{"formula": "Nb2CuO6", "sg": "Pbcn", "xc": "r2SCAN meta-GGA", "percent change in lattice parameter a per 1% change in volume": 0.35, "per cent change in b-axis length for a unit-cell volume change of 1 per cent": 0.20, "Δc/c0 in percent at a ΔV/V0 of 1%": 0.46}
{"formula": "wurtzite BAs", "sg": "P63mc", "xc": "r2SCAN meta-GGA", "percent change in lattice parameter a per 1% change in volume": 0.34, "Δc/c0 in percent at a ΔV/V0 of 1%": 0.33}
{"formula": "Sc2O2S", "sg": "P63/mmc", "xc": "r2SCAN meta-GGA", "percent change in lattice parameter a per 1% change in volume": 0.34, "Δc/c0 in percent at a ΔV/V0 of 1%": 0.33}
{"formula": "kermesite (Sb2OS2)", "sg": "P-1", "xc": "r2SCAN+rVV10", "percent change in lattice parameter a per 1% change in volume": 0.36, "per cent change in b-axis length for a unit-cell volume change of 1 per cent": 0.17, "Δc/c0 in percent at a ΔV/V0 of 1%": 0.52}
{"formula": "MnGa2Se4", "sg": "I-4", "xc": "r2SCAN meta-GGA", "percent change in lattice parameter a per 1% change in volume": 0.39, "Δc/c0 in percent at a ΔV/V0 of 1%": 0.23}
{"formula": "ScZn12", "sg": "I4/mmm", "xc": "r2SCAN meta-GGA", "percent change in lattice parameter a per 1% change in volume": 0.29, "Δc/c0 in percent at a ΔV/V0 of 1%": 0.42}
{"formula": "CdZnGe2P4", "sg": "I-4", "xc": "r2SCAN meta-GGA", "percent change in lattice parameter a per 1% change in volume": 0.34, "Δc/c0 in percent at a ΔV/V0 of 1%": 0.33}
{"formula": "TbZrSb", "sg": "I4/mmm", "xc": "r2SCAN+rVV10", "percent change in lattice parameter a per 1% change in volume": 0.36, "Δc/c0 in percent at a ΔV/V0 of 1%": 0.28}
{"formula": "Sc2YN3", "sg": "P-3m1", "xc": "r2SCAN meta-GGA", "percent change in lattice parameter a per 1% change in volume": 0.34, "Δc/c0 in percent at a ΔV/V0 of 1%": 0.32}
{"formula": "Sr2CoB2O6", "sg": "C2/m", "xc": "r2SCAN+U", "percent change in lattice parameter a per 1% change in volume": 0.28, "per cent change in b-axis length for a unit-cell volume change of 1 per cent": 0.17, "Δc/c0 in percent at a ΔV/V0 of 1%": 0.51}
{"formula": "WO3", "sg": "Pnma", "xc": "r2SCAN meta-GGA", "percent change in lattice parameter a per 1% change in volume": 0.23, "per cent change in b-axis length for a unit-cell volume change of 1 per cent": 0.30, "Δc/c0 in percent at a ΔV/V0 of 1%": 0.48}
{"formula": "Ga6Gd", "sg": "P4/nbm", "xc": "r2SCAN meta-GGA", "percent change in lattice parameter a per 1% change in volume": 0.40, "Δc/c0 in percent at a ΔV/V0 of 1%": 0.20}
{"formula": "Pd2Te3", "sg": "P-3m1", "xc": "r2SCAN+rVV10", "percent change in lattice parameter a per 1% change in volume": 0.20, "Δc/c0 in percent at a ΔV/V0 of 1%": 0.60}
{"formula": "HfS2", "sg": "P63/mmc", "xc": "r2SCAN+rVV10", "percent change in lattice parameter a per 1% change in volume": 0.11, "Δc/c0 in percent at a ΔV/V0 of 1%": 0.79}
{"formula": "Sn3Se2S2", "sg": "C2/m", "xc": "r2SCAN+rVV10", "percent change in lattice parameter a per 1% change in volume": 0.52, "per cent change in b-axis length for a unit-cell volume change of 1 per cent": 0.08, "Δc/c0 in percent at a ΔV/V0 of 1%": 0.42}
{"formula": "Sr4Fe4O11", "sg": "Cmmm", "xc": "r2SCAN+U", "percent change in lattice parameter a per 1% change in volume": 0.42, "per cent change in b-axis length for a unit-cell volume change of 1 per cent": 0.28, "Δc/c0 in percent at a ΔV/V0 of 1%": 0.31}